Simulation summary

- HfAu₂Al (Fm-3m, #225), Zn_Au center, on 1 of 16 sublattice sites: DFT-HSE06 (remark: doubtful) substitution energy 0.95 eV
- triclinic copper tungstate (110) (P-1, #2), slab thickness = 10.3 Å: HISS (remark: not the ground state) largest spin moment on one atom 0.819 μB
- Zr₃AlC₂ MAX phase: r2SCAN+SOC density of states within about 0.4 eV of the Fermi level 0.276 states/eV per atom
- YSc3Al2N6 (P2/m), neutral Al vacancy, 24-atom cell: rSCAN net spin moment of the cell 2.937 μB, largest spin moment on one atom 0.437 μB
- Cs2HfCl5I (I4mm): DSH theoretical band gap 5.71 eV
- AlBN₂ (R3m, #160): GW (G0W0@r2SCAN) theoretical smallest direct gap 5.552 eV
- Mg₄PdAg₂Si (C2/m, #12): DFT-PBEsol density of states within about 0.4 eV of the Fermi level 0.292 states/eV per atom
- MgAg₈Sn₂ (C2/m, #12): WC density of states within about 0.4 eV of the Fermi level 0.275 states/eV per atom
- HfFe₅ (F-43m, #216), Al_Fe center (16-fold site), on 1 of 20 sublattice sites: PBEsol+DMFT largest lasting moment of a d shell in the paramagnet 2.451 μB, largest instantaneous moment of a d shell 2.713 μB
- Cu₂MnGeTe₄ (Fmm2, #42): DFT-HSE06 largest spin moment on one atom 4.464 μB
- monoclinic lanthanum niobate, Cd_Nb center, on 1 of 4 sublattice sites: DFT-PBEsol lattice constant a 7.487 Å, lattice constant b 11.63 Å, lattice constant c 5.367 Å, mean distance from the doped site to its 4 nearest neighbours 2.183 Å, change in volume per atom 1.203 %
- InAlPSb (11-20) (P3m1, #156), slab thickness = 8.5 Å: DFT-HSE06 electron affinity 3.64 eV
- AuGa₅Te₈ (P-42m, #111), Liᵢ× center, 28-atom simulation cell, with respect to the elemental phases: DFT-HSE06 (remark: doubtful: it includes the strain energy of another functional's geometry) formation energy -0.41 eV
- Y3SeS2 (P-3m1), neutral Y vacancy (next to 3 S and 3 Se), 24-atom cell, from the pure elements: LAK (remark: doubtful: it includes the strain energy of another functional's geometry) formation energy -0.05 eV
- Rh₂Ni₃ (10-11) (R-3m, #166), slab thickness = 8.9 Å: SevenNet-l3i5 (machine-learned potential) surface energy 2.26 J/m²
- Mo3S3I (R-3), neutral I vacancy, 28-atom cell, from the pure elements: DFT-HSE06 (remark: doubtful: it includes the strain energy of another functional's geometry) formation energy 2.45 eV
- FeGe₁₁N₁₂O₆ (P1, #1): TASK largest spin moment on one atom 3.792 μB
- Si₂GeN₄ (P2₁/m, #11): rev-vdW-DF2 theoretical band gap 3.67 eV
- MgPbS₂ (11-20) (R-3m, #166), slab thickness = 3.9 Å: DFT-HSE06 theoretical smallest direct gap 3.760 eV
- CaMgAuAl (C2/m), (001) surface, 7.6 Å film: DFT-PBEsol density of states within about 0.2 eV of the Fermi level 0.445 states/eV per atom
- WMoTe₃Se, sheet: rev-vdW-DF2 theoretical band gap 1.14 eV
- ScBi₂SbSe₆, As_Se center (site 2 of 6) in a sheet, on 1 of 24 sublattice sites: DFT-HSE06 (remark: doubtful) work function 6.06 eV
- Ca6As3O2 (I4/mmm), neutral As vacancy (8-fold site), 33-atom cell: MS-B86bl density of states within about 0.4 eV of the Fermi level 0.090 states/eV per atom
- Ti₆Sn₂O (P-3m1, #164): DFT-HSE06 density of states within about 0.2 eV of the Fermi level 0.551 states/eV per atom